- AgAuBInS$_{4}$ (#82): GAM (remark: doubtful: the cell and its end members may not have kept one structure) energy of mixing from Ag2InBS4 and Au2InBS4 in the I-4 structure -2.766 meV/atom